DFT results

Task: estimate the r²SCAN molecular dynamics result for one impact of a neutral 35 eV Ar atom on bare Si0.5Ge0.5(100), with buckled dimers (p(2×2)) (incident along the normal, aimed at a point 0.1 Å from the highest Si atom, on a line that passes 0.10 Å from Si 0.9 Å below the top and 1.97 Å from Ge 3.1 Å below the top, slab at 0 K) (remark: one trajectory, not a mean).
Answer: nearest approach of the impinging particle to any germanium atom 2.39 Å, nearest approach of the impinging particle to any silicon atom 1.42 Å, maximum Si recoil energy in the slab 26.78 eV and maximum Ge recoil energy in the slab 13.68 eV

Task: estimate the optB86b-vdW on r²SCAN geometries result for K on Zr's site in ZrN (Fm-3m) (rich limits set by the pure elements or spontaneous vacancies, ignoring other compounds) (remark: not checked against measurements).
Answer: solution energy of K under Zr-rich conditions, relative to bulk K 4.03 eV and solution energy of K under N-rich conditions, relative to bulk K 1.21 eV

Task: estimate the r²SCAN+rVV10 result for the reaction Si-N + H2S → Si-SH + H-N of one molecule with one Si-N bond in Si40O40N18C10H14 model of amorphous SiOCN with 11 at.% hydrogen (cleavage of one typical 1.74 Å bond between the attacked Si (bonded to 2 O, 2 N) and N (bonded to 3 Si, at 107° and 124° to the cleaved bond)) (remark: the glass is a bond-switching model; rough, as the saddle's unstable mode wasn't resolved).
Answer: zero-point energy correction to the transition-state energy relative to the free gas and the empty glass 0.11 eV

Q: What does DFT-PBEsol give for the Si-containing (21-31) twin boundary (TB) in HCP Ru (1.07 at/nm² of solute) (remark: the same calculation in r2SCAN missed its lab check)?
A: The minimum segregation energy over all sites, relative to the most stable bulk Ru site (negative if bound) is -1.16 eV.